First-principles data

- GeSi₅N₈ [R3̄m], sulfur-on-nitrogen substitution (S_N) (next to 4 Si), 1 of 16 replaced: r²SCAN+D3(BJ) (remark: doubtful: it includes the strain energy of another functional's geometry) ΔE_sub 4.72 eV
- CuPt-ordered GaAlAs₂, silicon-on-aluminum substitution (Si_Al), 1 of 7 replaced: DFT-r2SCAN (remark: doubtful: it includes the strain energy of another functional's geometry) ΔE_sub 2.26 eV
- KNaLi₂Se₂ [P4mm], bromine-on-selenium substitution (Br_Se) (site 1 of 2), 1 of 8 replaced: PW91 (remark: doubtful: it includes the strain energy of another functional's geometry) ΔE_sub 0.98 eV
- SiGe [P3̄m1], antimony-on-silicon substitution (Sb_Si), 1 of 18 replaced: DFT-PBE ΔE_sub 0.82 eV